formula & system & method & remark & E_ads (negative for stable adsorption) [eV] \\
\hline
CF3 adsorbed on the α-cristobalite SiO2 (101) surface with 2.4 OSiMe3 nm⁻² and 2.4 OH nm⁻² & undissociated, 0.61 molecules/nm² & r²SCAN+rVV10 & not checked against measurements; one of several forms of this termination; at best metastable, as a reacted form is lower in r2SCAN+rVV10 & -0.32 \\